DFT results

Q: What does EAM (force field) give for Ag1 Al1 Au4 Mg2 (11-20) (R-3m) (11.4 Å film)?
A: The γ_surf is 0.67 J m⁻².

Task: estimate the r2SCAN+D3(BJ) result for Cd1 Mg2 O6 Sn3 (Cm).
Answer: calculated largest energy gap near the Fermi level 1.976 eV and calculated E_gap (HOMO-LUMO) 1.976 eV